Formula, Symmetry, System, Method, Remark, Result
W3MoSe4Te4, "P-6m2, No. 187", "Nb substitutional on Mo (Nb_{Mo}), 1 out of 4", SevenNet-l3i5 (machine-learned potential), doubtful: it includes the strain energy of another functional's geometry, substitutional energy -0.60 eV
PVS4, "C2/m, No. 12", -, HSE06+D3(BJ), doubtful: it includes the strain energy of another functional's geometry, ΔHf -0.72 eV/atom
tetragonal CsSrCl3, -, -, PBEsol+D3(BJ), -, modulus of rigidity (Hill average) 9.69 GPa; Hill Young's modulus EH 25.92 GPa; elastic modulus C11 32.90 GPa; elastic modulus C12 23.07 GPa; elastic modulus C13 17.12 GPa; elastic modulus C33 65.50 GPa
Co3Cu3Al8, "P-1, No. 2", "neutral vacancy on the Cu sublattice (V_{Cu}) (10-fold site), 28-atom supercell", PBEsol, doubtful: it relaxed to a cell whose proportions differ from the given one's by over 8%, DOS within ~0.4 eV of EF 0.395 states/eV per atom